Computed values

Ag3 Au4 Bi1 [Pmma, #51] by DFT (r2SCAN) -> cell parameter a 9.452 Å, b 6.370 Å, unit-cell edge length c 5.057 Å
Au7 Cu2 [P-62m, #189] by EAM (force field) -> volume 15.4 Å³/atom
CuPN2 [I-42d], Te substituting for Cu, 1 in 8 by DFT (r2SCAN) -> cell parameter a 4.609 Å, unit-cell edge length c 7.649 Å, average distance from the dopant site to its 4 nearest neighbors 2.370 Å, relative change in volume per atom 6.139 %
Cu1 Ga2 V1 [P4/mmm, #123], neutral vanadium-on-Cu antisite, 32-atom host supercell by DFT-PBEsol -> density of states within about 0.4 eV of the Fermi energy 0.511 states/eV per atom